{"compound": "LaAu4Sn", "space_group": "P6/mmm", "method": "GGA-PBEsol", "formation energy per atom [eV atom⁻¹]": -0.5}
{"compound": "AgHgSc2Au4Si4", "space_group": "Imm2", "method": "PET-MAD-S 1.6 (machine-learned potential)", "formation energy per atom [eV atom⁻¹]": -0.3}